* LiCaUF₈ (I4̄, tetragonal): r²SCAN+U mean Bader basin volume (Li) 3.2 Å³, mean Bader basin volume (Ca) 11.4 Å³, mean Bader basin volume (U) 13.9 Å³, mean Bader basin volume (F) 15.0 Å³
* Cr₃O₅ (C2/c, monoclinic): r²SCAN+U mean Bader basin volume (Cr) 7.4 Å³, mean Bader basin volume (O) 11.4 Å³
* YSc₂MgPt₄ (R3̄m, rhombohedral): r²SCAN mean Bader basin volume (Y) 14.1 Å³, mean Bader basin volume (Sc) 10.3 Å³, mean Bader basin volume (Mg) 5.3 Å³, mean Bader basin volume (Pt) 26.6 Å³
* MnTiN₂ (Pnma, orthorhombic): r²SCAN mean Bader basin volume (Mn) 9.6 Å³, mean Bader basin volume (Ti) 8.1 Å³, mean Bader basin volume (N) 13.3 Å³
* A15 Mo₃Al: r²SCAN mean Bader basin volume (Mo) 17.3 Å³, mean Bader basin volume (Al) 8.7 Å³
* Pd₅Al₆ (Immm, orthorhombic): r²SCAN mean Bader basin volume (Pd) 23.8 Å³, mean Bader basin volume (Al) 7.5 Å³
* YAuOTe (P4/nmm, tetragonal): r²SCAN mean Bader basin volume (Y) 14.1 Å³, mean Bader basin volume (Au) 20.9 Å³, mean Bader basin volume (O) 13.4 Å³, mean Bader basin volume (Te) 33.0 Å³
* Ca2AuGa3 (Fmmm): r²SCAN mean Bader basin volume (Ca) 13.8 Å³, mean Bader basin volume (Au) 30.4 Å³, mean Bader basin volume (Ga) 23.9 Å³
* Ag₂OsBr₆ (R3̄, rhombohedral): r²SCAN+rVV10 mean Bader basin volume (Ag) 20.5 Å³, mean Bader basin volume (Os) 15.5 Å³, mean Bader basin volume (Br) 29.9 Å³
* BaAg5Cd (I-4m2): r²SCAN mean Bader basin volume (Ba) 24.8 Å³, mean Bader basin volume (Ag) 21.6 Å³, mean Bader basin volume (Cd) 20.2 Å³
* Rh3PtGa2 (Pmc21): r²SCAN mean Bader basin volume (Rh) 15.4 Å³, mean Bader basin volume (Pt) 17.1 Å³, mean Bader basin volume (Ga) 10.4 Å³
* Sr₂Pd₂Cu (C2/c, monoclinic): r²SCAN mean Bader basin volume (Sr) 19.9 Å³, mean Bader basin volume (Pd) 26.9 Å³, mean Bader basin volume (Cu) 22.0 Å³
* Zr₄CON₂ (P2/m, monoclinic): r²SCAN mean Bader basin volume (Zr) 11.8 Å³, mean Bader basin volume (C) 14.2 Å³, mean Bader basin volume (O) 12.0 Å³, mean Bader basin volume (N) 12.7 Å³
* ThTiAsO (P4/nmm, tetragonal): r²SCAN mean Bader basin volume (Th) 19.3 Å³, mean Bader basin volume (Ti) 13.7 Å³, mean Bader basin volume (As) 26.8 Å³, mean Bader basin volume (O) 11.8 Å³
* TlPdH₂Cl₈ (P1̄, triclinic): r²SCAN+rVV10 mean Bader basin volume (Tl) 17.9 Å³, mean Bader basin volume (Pd) 13.9 Å³, mean Bader basin volume (H) 2.8 Å³, mean Bader basin volume (Cl) 29.4 Å³
* In3Ga8Sn (R3m): r²SCAN mean Bader basin volume (In) 24.2 Å³, mean Bader basin volume (Ga) 19.5 Å³, mean Bader basin volume (Sn) 26.4 Å³